compound; space group; case; method; remark; bond distance r_Hf–B (bond with the largest elongation, shear strain 24.5%) [angstrom]; bond distance r_Hf–B (bond with the largest elongation, shear strain 28%) [angstrom]; bond distance r_Hf–B (bond with the largest elongation, shear strain 31.5%) [angstrom]
hafnium diboride; P6/mmm; structure type AlB2, shear plane (0001), shear direction [1-100], other σ_ij = 0; r2SCAN; past the first instability in r2SCAN; 2.909; 2.964; 3.017